DFT results

compound & symmetry & system & method & electron work function [eV] \\
\hline
TiGeSi(131) surface & Cmcm & - & DFT-r2SCAN & 4.5 \\
Pd$_{3}$Ge(110) surface & Pnma & - & DFT-r2SCAN & 4.9 \\
WTa$_{2}$C$_{3}$(01$\bar{1}$2) surface & R$\bar{3}$m & - & DFT-r2SCAN & 3.9 \\
ScMo3 & Fm-3m & (310) surface & DFT-r2SCAN & 3.5 \\
In$_{6}$Ir$_{3}$Te(010) surface & Fmm2 & - & DFT-r2SCAN & 4.2 \\
Ta$_{2}$HfN$_{4}$(023) surface & Cmcm & - & DFT-r2SCAN & 3.9 \\
C14 HfAl2 & P63/mmc & (21-30) surface & DFT-r2SCAN & 4.1 \\
In$_{2}$Ag$_{3}$Mn(01$\bar{1}$1) surface & P$\bar{3}$m1 & - & DFT-r2SCAN & 4.2 \\
TaTi$_{4}$Ge$_{3}$(101) surface & I4/mcm & - & DFT-r2SCAN & 3.9 \\
AlNbCo$_{2}$(11$\bar{2}$0) surface & P6$_{3}$/mmc & - & DFT-r2SCAN & 4.7 \\
MnFeSi2 & P21 & (101) surface & DFT-r2SCAN & 4.9 \\
ZnNiAs(210) surface & F$\bar{4}$3m & nonmagnetic calculation & DFT-r2SCAN & 4.5 \\
HfTe2 & P-3c1 & (0001) surface & r²SCAN+rVV10 & 4.9 \\
Al$_{3}$FeNbSc(11$\bar{2}$0) surface & R3m & - & DFT-r2SCAN & 4.3 \\
PdTaO4 (palladium tantalum oxide) & #65 & (010) surface plane & DFT-r2SCAN & 6.1 \\
Li9RhPt6Al20 & C2/m & (100) surface & r²SCAN+rVV10 & 3.6 \\
Mn$_{2}$C(10$\bar{1}$1) surface & P$\bar{3}$1m & - & DFT-r2SCAN & 3.6 \\
Ir$_{3}$RhSi$_{2}$(111) surface & P2$_{1}$/m & - & DFT-r2SCAN & 5.0 \\
InCa$_{4}$O(021) surface & Cmcm & - & r²SCAN+rVV10 & 2.6 \\
Zr$_{8}$C$_{5}$O$_{4}$(001) surface & P2$_{1}$/m & - & DFT-r2SCAN & 4.0 \\
CoTc$_{3}$Th$_{2}$Si$_{4}$(130) surface & Ccce & nonmagnetic calculation & DFT-r2SCAN & 4.0 \\
Ta$_{3}$TiSi$_{2}$(130) surface & F222 & - & DFT-r2SCAN & 4.5 \\
Al$_{3}$Zn(210) surface & Pm$\bar{3}$m & - & DFT-r2SCAN & 4.3 \\
gamma-CuTi(001) surface & P4/nmm & - & DFT-r2SCAN & 4.5 \\
InAuMg(110) surface & F$\bar{4}$3m & - & DFT-PBEsol & 4.1 \\
CuZrGe$_{2}$(111) surface & P4/nmm & - & DFT-r2SCAN & 4.4 \\
Ni$_{4}$GeSi(001) surface & P2$_{1}$/m & nonmagnetic calculation & DFT-r2SCAN & 4.5 \\
Ti3GaN & Cmcm & (011) surface & DFT-r2SCAN & 3.8 \\
BeRu$_{7}$Ti$_{6}$(21$\bar{3}$0) surface & R$\bar{3}$ & - & DFT-r2SCAN & 3.9 \\
MoTbSi(001) surface & P4/nmm & - & DFT-r2SCAN & 2.9 \\
Pd$_{3}$Y$_{5}$(11$\bar{2}$2) surface & P6$_{3}$/mcm & - & DFT-r2SCAN & 3.1 \\
LiTa3Os4 & I41/amd & (111) surface & DFT-r2SCAN & 4.2 \\